niobium dioxide fluoride (NbO2F) (Cc) | rVV10 | density 4.097 g/cm³ | mean distance to the nearest neighbour 1.928 Å | lattice constant a 9.280 Å | lattice constant b 5.478 Å | lattice constant c 5.598 Å | β of the conventional cell 124.9 °; vs observed: NbO2F (Pm-3m): density = 4 g/cm³
PtSeS (P2/m) | rVV10 | density 7.951 g/cm³ | mean distance to the nearest neighbour 2.470 Å | lattice constant a 6.394 Å | lattice constant b 3.694 Å | lattice constant c 11.00 Å | β of the conventional cell 100.2 °